[r²SCAN+rVV10] α-cristobalite SiO2(101) with 4.9 single silanols per nm², etch step (*CH2)2(*O)SiF + H(g) → (*CH2)(*O)SiHF + *CH2• (H• breaking the Si-C back bond, from the Si side; CH2 in place of two of the site's O neighbours), 1.63 nm² cell: ΔZPE of activation from the adsorbed state = 0.12 eV, zero-point energy correction to the transition-state energy, relative to the separated reactants = 0.14 eV, ZPE correction to E_ads before reaction = 0.02 eV, ZPE correction to the reaction energy (separated reactants → product) = 0.16 eV